RPBE ΔSCF on r²SCAN+rVV10 geometries predicts that a surface Ta atom (bonded to 5 N, and to F of the adsorbate; 0.5 Å below the adsorbate-free surface's top heavy atom; one of 4 alike) beside reacted SF6 (split into F2S (on Ta) and 4 × F (on Ta)) on TaN(100) (cubic, clean, distorted) (adsorption density 0.65 nm⁻²) (remark: its lab check passed, but had no case like this; the thin slab distorts; the surface is metastable, as it has a lower form; the slab is probably too thin, so it may be 0.4 eV off; its calibration, in a metal, may not carry over; other products may be lower) has a Ta 4f7/2 binding energy (referenced to the Fermi level, calibrated to one measured line) of 24.15 eV.
PBEsol ΔSCF on r²SCAN+rVV10 geometries gives a surface Ta atom (bonded to 10 Ta, and to Cl of the adsorbate; level with the adsorbate-free surface's top heavy atom; one of 6 alike) beside reacted AlCl3 (split into Al (on Ta) and 3 × Cl (on Ta)) on clean (110) surface of tantalum (adsorption density 0.81 nm⁻²) (remark: its lab check passed, but had no case like this; other products may be lower) a Ta 4f7/2 binding energy (referenced to the Fermi level, calibrated to one measured line) of 22.00 eV and a Ta 4f7/2 BE shift from the substrate signal of 0.43 eV.
PBEsol ΔSCF on r²SCAN+rVV10 geometries gives a Ta atom (bonded to 5 O, and to O of the surface) of intact adsorbed Ta(OEt)5 on low-cristobalite SiO2 (101) facet terminated by single silanols at 4.9/nm² (adsorption density 0.61 nm⁻²) (remark: its lab check passed, but had no case like this; its calibration, in a metal, may not carry over; less sure for a transition metal in a compound) a BE(Ta 4f7/2) relative to E_vac of the surface prior to adsorption (single-line experimental calibration) of 30.83 eV.